Calculations on Ta3Nb2Ru (space group Imma) with r²SCAN yield a heat of formation of -0.21 eV/atom. With r²SCAN, we obtain for Ba₂PbOsO₆ (space group C2/m) a heat of formation of -2.01 eV/atom.